First-principles data

When a Zn atom (bonded to 4 O; to 5 O without the defect; 3.71 Å from the defect) at an O vacancy (charge 0; the missing O was bonded to 1 In, 1 Ga and 1 Zn; nearest metals Zn at 1.3 Å, Ga at 2.0 Å, In at 2.4 Å, Ga at 3.2 Å and Ga at 3.5 Å) in amorphous InGaZnO4 (cooled at 270 K/ps) is calculated with HSE06 on r2SCAN geometries (remark: such values missed their lab check; a learned potential made the glass), the ⁶⁷Zn quadrupole coupling C_Q (eQV_zz/h) is -19.9 MHz.